At the LDA level, Al2AsTi6 (P-62m) (on the lattice of Ti6Ga2As) shows a density of states within about 0.2 eV of the Fermi level of 0.901 states/eV per atom. According to mBEEF, N4Ru3W (Pmm2) has a density of states within about 0.2 eV of the Fermi level of 0.584 states/eV per atom.